BaTi2TeO8 (space group C2/m)
functional: DFT-r2SCAN
theoretical lowest direct energy gap with spin–orbit effects: 3.99 eV

Cs2PdWSe4 (space group Fddd)
functional: r2SCAN+rVV10
theoretical lowest direct energy gap with spin–orbit effects: 1.13 eV

cubic Cs$_2$TlGaF$_6$ (space group Fm$\bar{3}$m, #225)
functional: DFT-r2SCAN
theoretical lowest direct energy gap with spin–orbit effects: 5.43 eV

orthorhombic Cs$_2$ZnTe$_2$ (space group Ibam, #72)
functional: r2SCAN+rVV10
theoretical lowest direct energy gap with spin–orbit effects: 2.49 eV

Li4Bi2O5 (space group P-1)
functional: DFT-r2SCAN
theoretical lowest direct energy gap with spin–orbit effects: 2.88 eV

orthorhombic RbPbGaSe$_3$ (space group Cmcm, #63)
functional: r2SCAN+rVV10
theoretical lowest direct energy gap with spin–orbit effects: 1.16 eV

trigonal Tl$_3$Ca$_2$HgF$_9$ (space group P$\bar{3}$m1, #164)
functional: DFT-r2SCAN
theoretical lowest direct energy gap with spin–orbit effects: 3.86 eV

Zr2Ni2AlBi (space group I-42d)
functional: DFT-r2SCAN
theoretical lowest direct energy gap with spin–orbit effects: 0.67 eV